Simulation summary

Task: estimate the r²SCAN+U result for CoFe₃In₄O₁₂ (P2₁/m).
Answer: net spin moment 0.00 μ_B/atom

Task: estimate the DFT-r2SCAN result for K₃FeMo₂O₉ (Cmcm).
Answer: highest magnetic moment on any atom 3.62 μB, volume magnetization μ_0M 0.00 T and energy advantage of parallel spin alignment over the best alternative arrangement -292 meV per magnetic atom

Q: What does r²SCAN+rVV10 give for Ru₂P₂S (P2₁/c)?
A: The net spin moment is 0.00 μ_B/atom.

Q: What does DFT-r2SCAN give for W₉Si₃₄ (C2/m) (spin polarisation off)?
A: The crystallographic density D_x is 6.37 g/cm3, the crystal binding energy relative to isolated atoms is 5.29 eV/atom and the total density of states (TDOS) at E_F is 0.246 per eV per atom.

Q: What does r²SCAN+rVV10 give for Bi2ZnFeTe5 (P-3m1)?
A: The average volume per atom is 30.6 Å³/atom.

Task: estimate the DFT-r2SCAN result for Al2MoO6 (Pbcn).
Answer: average volume per atom 9.4 Å³/atom

Task: estimate the DFT-r2SCAN result for Ba₅Ru₂O₁₀ (P6₃/mmc).
Answer: stabilization energy of the best altermagnetic state over the best non-altermagnetic state -8.0 meV per magnetic atom

Q: What does DFT-r2SCAN give for Ni₄GeAs (Pnma)?
A: The net spin moment is 0.00 μ_B/atom.

Task: estimate the DFT-r2SCAN result for Rb₃K₄Mg₈Ga₈(NO)F₄₈·H₂O (P1).
Answer: shear elastic modulus 34 GPa and Young's modulus E 83 GPa

Task: estimate the r²SCAN+U result for the (110) facet of SrMn₃O₄ (P4̄3m).
Answer: surface formation energy 0.72 J/m^2

Q: What does r²SCAN+rVV10 fit to orders, Monte Carlo give for GdHBr (R3̄m)?
A: The magnetic ordering temperature from energy mapping is 47 K.

Task: estimate the DFT-HSE06 result for Hf6Zr3GeO20 (P-42m).
Answer: formation energy -3.40 eV/atom

Q: What does DFT-r2SCAN give for PbPtO₂ (Imma)?
A: The shear elastic modulus is 23 GPa and the Young's modulus E is 64 GPa.

Q: What does r²SCAN+DMFT at 600 K, paramagnetic give for VO (P63/mmc) (double counting: following, kelvin: 600)?
A: The largest dynamically screened local magnetic moment along a single axis in the paramagnetic phase (DMFT) is 2.80 μB and the maximum root-mean-square z component of the instantaneous local moment in DMFT is 2.89 μB.

Q: What does r²SCAN+rVV10 give for SiAs2S5 (C2)?
A: The calculated minimum direct band gap is 2.32 eV.

Task: estimate the DFT-PBEsol result for FeCo₂Os (Cmcm).
Answer: highest magnetic moment on any atom 1.43 μB, volume magnetization μ_0M 0.00 T, magnitude of the spin polarization at the Fermi level 0.00 % and energy advantage of parallel spin alignment over the best alternative arrangement -38 meV per magnetic atom